Computed values

Calculations on the step in which adsorbed CH3C(C)C(CH)CH2 and adsorbed O react to give adsorbed CH3C(C)C(C)CH2 and adsorbed OH on Ru(10-15) with rev-vdW-DF2 (remark: not checked against measurements) yield a reaction energy at infinite separation of the adsorbed species of -0.43 eV.
With optB88-vdW//rev-vdW-DF2, we obtain for the reaction SiH4* → SiH3* + H* on Si-terminated C49-TiSi2(021) (axes a < c < b) (remark: not checked against measurements) a reaction energy at infinite separation of the adsorbed species of -1.08 eV.
With ωB97M-V//r2SCAN+rVV10, we obtain for the reaction Ru(tmm)(CO)3 → Ru(tmm)(CO)2* + CO (Ru(tmm)(CO)3 = tricarbonyl(trimethylenemethane)ruthenium) at a full inhibitor layer of acetylacetone (enol) (bound by Hacac + NH2* → C5H7O2* + NH3; 3.4 per nm²), less one molecule per cell, on amorphous Si3N4 surface with 4.3 NH2 nm⁻² and 4.3 NH nm⁻² (in-plane cell area 1.16 nm²) (remark: not checked against measurements; its edge-sharing tetrahedra may be unusually reactive; one patch of a glass that a learned potential made; the slab has a lower form) a ΔE, separated reactants → adsorbed products of 0.87 eV and a ΔE, separated reactants → separated products of 1.06 eV.
Calculations on the conversion of Ta(NH3)Br* to Ta(HBr)(NH2)* on N-terminated ε-TaN(10-11) with rev-vdW-DF2 (remark: this method puts whole depositions too far uphill) yield a reaction energy at infinite separation of the adsorbed species of 1.46 eV.
Calculations on SiHCl* → SiH* + Cl* on the Si-terminated tetragonal MoSi2(112) surface with rev-vdW-DF2 (remark: not checked against measurements; the surface itself rearranges) yield a reaction energy at infinite separation of the adsorbed species of -0.33 eV.
With HSE06-D3(BJ)//r2SCAN+rVV10 with a ωB97M-V cluster correction, we obtain for the reaction SiH2(g) + Cl* → SiH2Cl* (insertion in a surface bond) at a surface Si atom that is rebonded to a step on Cl-terminated Si(001)-(2×1) stepped surface whose SB step edges are rebonded (in-plane supercell area 4.73 nm²) (remark: not checked against measurements; a structure isn't fully relaxed; other bonds change too; the product isn't quite the equation's) an energy of the product relative to the separated reactants of -0.93 eV.
With optB88-vdW//r2SCAN+rVV10, we obtain for the reaction [C4H9S]* + HfCp(NMe2)3 → NMe2* + [C4H9S]Hf(C5H5)(NMe2)2* (HfCp(NMe2)3 = (cyclopentadienyl)tris(dimethylamido)hafnium) at a full inhibitor layer of diethyl sulfide (bound by Et2S → C4H9S* + ½ H2; 2.7 per nm²) on clean Cu(111) surface (in-plane cell area 1.48 nm²) (remark: not checked against measurements) a ΔE, separated reactants → adsorbed products of 0.76 eV.
With r2SCAN+rVV10//rev-vdW-DF2, we obtain for *SiH2N(C(CH3)(NCH3))(CH3) → *SiHN(C(CH3)(NCH3))(CH3) + *H over Ir(111) (remark: not checked against measurements) a reaction energy at infinite separation of the adsorbed species of -0.96 eV.
With optB88-vdW//rev-vdW-DF2, we obtain for the reaction Ni(acac)* + O* → Ni(CH3C(O)CHC(CH2)O)* + OH* on Ni(111) (acac: acetylacetonate) (remark: this method puts whole depositions too far uphill) a reaction energy at infinite separation of the adsorbed species of 0.02 eV.
With rev-vdW-DF2, we obtain for the surface reaction Ti(CH3)Cl3* + AlCl3* → Ti(CH3)Cl2* + AlCl4* on the Al-terminated γ-TiAl(110) surface (remark: this method puts whole depositions too far uphill) a reaction energy at infinite separation of the adsorbed species of 0.73 eV.
With RPBE//rev-vdW-DF2, we obtain for the SiH3SiH2SiH2* → SiH3SiH2* + SiH2* step on the Si-terminated ZrSi2(021) slab (bulk axes ordered c < a < b) (remark: not checked against measurements) a reaction energy at infinite separation of the adsorbed species of -0.47 eV.
With r2SCAN+rVV10, we obtain for the reaction O-H* + Ru(C6H6)(chd) → O-Ru(chd)(C6H6·H)* (Ru(C6H6)(chd) = (benzene)(1,3-cyclohexadiene)ruthenium) on amorphous WO3 surface bearing 4.1 OH groups per square nanometer, a model of the native oxide on W metal (in-plane cell area 1.46 nm²) (remark: not checked against measurements; one patch of a glass that a learned potential made) a ΔE, separated reactants → adsorbed products of -0.92 eV.
With r2SCAN+rVV10//rev-vdW-DF2, we obtain for the reaction Ni(CH2CHCH2)(Cp)* → Ni(cyclo[CCHCHCHCH])(CH2CHCH2)* + H* on Al/Ni-terminated NiAl(110) (remark: this method puts whole depositions too far uphill) a reaction energy at infinite separation of the adsorbed species of -1.05 eV.
With optB88-vdW//r2SCAN+rVV10, we obtain for the reaction [C4H10O3P]H* + HfCl4 → [C4H10O3P]HfCl3* + HCl at a full inhibitor layer of butylphosphonic acid (bound by BuPO3H2 + OH* → PC4H10O3* + H2O; 3.4 per nm²), less one molecule per cell, on amorphous TiO2 with 4.1 OH/nm² (in-plane cell area 1.46 nm²) (remark: not checked against measurements; one patch of a glass that a learned potential made; the reference layer relaxed to a lower form) a ΔE, separated reactants → adsorbed products of -0.84 eV.
With HSE06-D3(BJ)//r2SCAN+rVV10, we obtain for the reaction Ru(EtCp)2 → C14H17Ru* + H* (by C-H scission; Ru(EtCp)2 = bis(ethylcyclopentadienyl)ruthenium) on OH-terminated a-MoO3 (4.1 OH/nm²) as a model for molybdenum native oxide (in-plane cell area 1.46 nm²) (remark: not checked against measurements; its electronic state is in doubt; one patch of a glass that a learned potential made) a ΔE, separated reactants → adsorbed products of -1.79 eV.
With optB88-vdW//rev-vdW-DF2, we obtain for the reaction RhCp(CO)* → Rh(Cp)* + CO* on Rh(111) (remark: this method puts whole depositions too far uphill) a reaction energy at infinite separation of the adsorbed species of -0.04 eV.